Simulation summary

Q: What does r2SCAN+rVV10 give for Bi₂Y₄AsP (P2/m, #10)?
A: The states at the Fermi level is 0.14 per eV per atom.

Task: estimate the r²SCAN result for La2Mg3Cu2Al (Cm).
Answer: states at the Fermi level 0.64 per eV per atom

Q: What does r²SCAN give for AlFeMn (P4/nmm, #129)?
A: The states at the Fermi level is 0.51 per eV per atom.

Task: estimate the r²SCAN result for Sc2Mg2Ag2AuTl (P-4m2).
Answer: states at the Fermi level 0.48 per eV per atom